Computed values

crystal & symmetry & method & atomic volume [A^3/atom] \\
\hline
Mg4Hg2SeTe5 & P3m1 & r2SCAN meta-GGA & 33.0 \\